compound; space group; method; result; experiment
Li₂O₂; P2₁/c, #14; DFT (r2SCAN); "ρ 2.22 g/cm^3; energy above the convex hull of competing phases 22 meV/atom; E_coh 3.71 eV per atom"; Li2O2 (P63/mmc): density = 2.297 g/cm³
CoHfC₂; P4/nmm, #129; DFT (r2SCAN); "ρ 10.97 g/cm^3; energy above the convex hull of competing phases 250 meV/atom; E_coh 6.87 eV per atom; DOS at EF 0.43 per eV per atom"; -
PbCu₂O₄H₂; Cc, #9; DFT (r2SCAN); "ρ 6.20 g/cm^3; E_coh 3.82 eV per atom"; -
Li₄OBr₂; I4/mmm, #139; DFT-PBE; "ρ 3.13 g/cm^3; E_coh 3.43 eV per atom"; -
BeCu₂SiSe₄; I4̄, #82; DFT (r2SCAN); "ρ 5.07 g/cm^3; energy above the convex hull of competing phases 2 meV/atom; E_coh 3.81 eV per atom"; -
CuBaTeF; P4/nmm, #129; r²SCAN+rVV10; "ρ 6.40 g/cm^3; energy above the convex hull of competing phases -30 meV/atom; E_coh 4.60 eV per atom"; -
Y2Cu2BeSi3; Amm2; DFT (r2SCAN); "ρ 5.08 g/cm^3; energy above the convex hull of competing phases 4 meV/atom; E_coh 4.89 eV per atom; DOS at EF 0.27 per eV per atom"; -
TiSeI; P2₁/m, #11; r²SCAN+rVV10; "ρ 5.19 g/cm^3; energy above the convex hull of competing phases 20 meV/atom; E_coh 4.19 eV per atom; DOS at EF 0.31 per eV per atom"; -
NiFrO; Cmcm, #63; DFT (r2SCAN); "ρ 6.28 g/cm^3; energy above the convex hull of competing phases 41 meV/atom"; -
Li3(BF4)F2; P21/m; DFT-PBE; "ρ 2.42 g/cm^3; energy above the convex hull of competing phases 57 meV/atom; E_coh 4.71 eV per atom"; -
InPtLa; Pnma, #62; DFT (r2SCAN); "ρ 10.38 g/cm^3; energy above the convex hull of competing phases 17 meV/atom; E_coh 5.09 eV per atom; DOS at EF 0.50 per eV per atom"; -
Pt₂LiO₄; C2/c, #15; DFT (r2SCAN); "ρ 8.90 g/cm^3; energy above the convex hull of competing phases 146 meV/atom; E_coh 4.33 eV per atom"; -